First-principles data

Bis(ethylcyclopentadienyl)ruthenium adsorbed on methyl-functionalized amorphous SiO2 (model of SiOCH) with 2.8 Si-CH3/nm² and 1.4 OH/nm² (lateral cell area 1.45 nm², under 10 Pa of gas) was studied in transition-state theory on HSE06-D3(BJ)//r2SCAN+rVV10 (remark: not checked against measurements; one patch of a glass that a learned potential made; the slab may have a lower form), where its log10(θ) at adsorption-desorption equilibrium for the intact molecule, 250 °C, reactions ignored equals -4.8.